DFT results

hydroxylated monoclinic ZrO2(-111), with 4.5 bridging OH per nm², N atom (in C4H11N2Zr; bonded to 2 C and Zr) of the adsorbed product of the step O-Zr(NMe2)3* → O-Zr(NMe2)(NMeCH2)* + HNMe2 (earlier: Zr(NMe2)4 binds at O-H and loses NMe2 as HNMe2), coverage 0.75 per nm² by r²SCAN ΔSCF on r²SCAN+rVV10 geometries (remark: not checked against measurements; the product may have lower forms) → nitrogen 1s binding energy minus that of nitrogen bonded to 2 carbon atoms and one zirconium atom in gaseous Zr(NMe2)4 -0.95 eV, initial-state contribution to the N 1s core-level shift relative to N bonded to 2 C and Zr in gas-phase Zr(NMe2)4 0.13 eV, final-state (screening) part of the N 1s shift relative to N bonded to 2 C and Zr in gaseous Zr(NMe2)4 -1.08 eV